Q: What does DD-PBE0 on HSE06 geometries give for v_Ga-Te_As in zinc-blende GaAs (F-43m) (charge 0, spin 1, about C3v symmetry, nucleus: As with 4 Ga at 2.45 to 2.48 Å, 4.12 Å from the atom with the most spin, mean of 6 alike) (remark: the ground state is unsure; probably depends on the cell's size)?
A: The arsenic-75 quadrupolar coupling constant C_Q is 13.1 MHz and the local spin population from Voronoi analysis is 0.044 electrons.